Computed values

Within r²SCAN, Fe7SnN2 (I-42m) is found to have a current spin polarization of 0.0 %, a minimum plasma energy ħω_p over all directions of 1.35 eV, a maximum directional plasma frequency ωp,max of 1.95 eV, a resistivity–mean free path product of 40.6 10⁻¹⁶ Ω m², a ρ × λ (best axis) of 29.8 10⁻¹⁶ Ω m² and a resistivity × electron MFP, worst axis of 49.6 10⁻¹⁶ Ω m².
Within r²SCAN, Zr3Fe8Cd (R3m) is found to have a current spin polarization of 40 %, a minimum plasma energy ħω_p over all directions of 2.11 eV, a maximum directional plasma frequency ωp,max of 2.71 eV, a resistivity–mean free path product of 19.9 10⁻¹⁶ Ω m², a ρ × λ (best axis) of 18.0 10⁻¹⁶ Ω m² and a resistivity × electron MFP, worst axis of 25.3 10⁻¹⁶ Ω m².